Computed values

Calculations on 4H-zinc sulphide (-1.5% biaxial strain in the (0001) plane) with PET-OMat-S (machine-learned potential) yield a strain energy of 4.283 meV atom⁻¹ and a mean in-plane stress (negative in compression) of -2.268 GPa.

With PET-OMAD-S (machine-learned potential), we obtain for Mo2Nb [P-3m1] (+3.6% biaxial strain in the (0001) plane, other dimensions held) a strain energy of 57.92 meV atom⁻¹ and a mean in-plane stress (negative in compression) of 15.01 GPa.

Calculations on a 2D slab of Hf4Se10Ti (+1% biaxial strain in its plane) with r²SCAN yield a strain energy of 2.059 meV atom⁻¹ and an average in-plane stress σ2D (+ tensile, − compressive) of 0.876 N/m.

With PET-OMat-S (machine-learned potential), we obtain for GeO6Si2 [C222] (-0.5% biaxial strain in the (001) plane) a strain energy of 0.271 meV atom⁻¹ and a mean in-plane stress (negative in compression) of -0.583 GPa.

With MACE-MPA-0 (machine-learned potential), we obtain for Ti2GaAl [P4/mmm] (+0.75% biaxial strain in the (001) plane) a strain energy of 0.857 meV atom⁻¹ and a mean in-plane stress (negative in compression) of 1.148 GPa.

With PET-MAD-S 1.6+D3(BJ) (machine-learned potential), we obtain for Hg4Se3S [P-43m] (+2.4% biaxial strain in the (001) plane) a strain energy of 2.860 meV atom⁻¹ and a mean in-plane stress (negative in compression) of 0.685 GPa.

Calculations on HfO4Sn [Cmmm] (+1% biaxial strain in the (001) plane) with GGA-PBEsol yield a strain energy of 2.374 meV atom⁻¹ and a mean in-plane stress (negative in compression) of 3.359 GPa.

With PET-OMAD-S (machine-learned potential), we obtain for bcc rubidium (+3% uniaxial strain along [001], other dimensions held) a strain energy of 2.193 meV atom⁻¹ and a σ_uniaxial (tensile > 0) of 0.340 GPa.

With PET-OMAD-S (machine-learned potential), we obtain for TiW6 [Fmmm] (+1.2% biaxial strain in the (001) plane) a strain energy of 5.520 meV atom⁻¹ and a mean in-plane stress (negative in compression) of 4.618 GPa.

Calculations on MoO8Pb2W [I-4] (-3% uniaxial strain along [110]) with GGA-PBEsol yield a strain energy of 4.126 meV atom⁻¹ and a σ_uniaxial (tensile > 0) of -2.904 GPa.

With GGA-PBEsol, we obtain for 2H delafossite silver aluminate (+1.5% biaxial strain in the (0001) plane) a strain energy of 5.030 meV atom⁻¹ and a mean in-plane stress (negative in compression) of 5.106 GPa.

Calculations on Al3Cu4PtRu4 [Cm] (-1% biaxial strain in the (001) plane) with MACE-MPA-0 (machine-learned potential) yield a strain energy of 2.346 meV atom⁻¹ and a mean in-plane stress (negative in compression) of -2.882 GPa.

With GGA-PBE, we obtain for antifluorite lithium telluride (+1.5% uniaxial strain along [001]) a strain energy of 0.566 meV atom⁻¹ and a σ_uniaxial (tensile > 0) of 0.587 GPa.

With MACE-MPA-0 (machine-learned potential), we obtain for CN3Ti4 [Pmmm] (+3% biaxial strain in the (001) plane) a strain energy of 30.61 meV atom⁻¹ and a mean in-plane stress (negative in compression) of 16.02 GPa.

With GFN1-xTB (tight binding), we obtain for Ga3InN4 [Amm2] (-1% biaxial strain in the (010) plane) a strain energy of 1.495 meV atom⁻¹ and a mean in-plane stress (negative in compression) of -1.785 GPa.

Calculations on Cd4S3Te [P3m1] (-3.6% biaxial strain in the (0001) plane) with GGA-PBEsol yield a strain energy of 20.89 meV atom⁻¹ and a mean in-plane stress (negative in compression) of -3.358 GPa.

Calculations on GeSn [R-3m] (+1.5% biaxial strain in the (0001) plane) with MACE-MPA-0 (machine-learned potential) yield a strain energy of 3.156 meV atom⁻¹ and a mean in-plane stress (negative in compression) of 1.098 GPa.

Calculations on Be12Co [I4/mmm] (-1.5% biaxial strain in the (001) plane, other dimensions held) with PET-OMat-S (machine-learned potential) yield a strain energy of 3.976 meV atom⁻¹ and a mean in-plane stress (negative in compression) of -5.447 GPa.

With GGA-PBE, we obtain for BrClRb2 [P4/mmm] (-1.5% biaxial strain in the (001) plane) a strain energy of 1.977 meV atom⁻¹ and a mean in-plane stress (negative in compression) of -0.624 GPa.

With MACE-MPA-0 (machine-learned potential), we obtain for As2Cl12Cs4Mg [R-3m] (-0.5% biaxial strain in the (10-10) plane) a strain energy of 0.137 meV atom⁻¹ and a mean in-plane stress (negative in compression) of -0.138 GPa.

Calculations on SSeSn [Cc] (+1.6% uniaxial strain along [010], other dimensions held) with GGA-PBEsol yield a strain energy of 0.339 meV atom⁻¹ and a σ_uniaxial (tensile > 0) of 0.284 GPa.

With rigid-ion Morse (force field), we obtain for akimotoite (magnesium metasilicate) [R-3] (-1.5% biaxial strain in the (0001) plane) a strain energy of 6.511 meV atom⁻¹ and a mean in-plane stress (negative in compression) of -7.749 GPa.

Calculations on Hg2Nb2O7 [Fd-3m] (+0.5% biaxial strain in the (001) plane) with GGA-PBE (remark: doubtful: it includes the strain energy of another functional's geometry) yield a strain energy of -2.155 meV atom⁻¹.

Calculations on As3Ca2In3 [P4mm] (-1% uniaxial strain along [110]) with SevenNet-l3i5 (machine-learned potential) yield a strain energy of 0.118 meV atom⁻¹ and a σ_uniaxial (tensile > 0) of -0.154 GPa.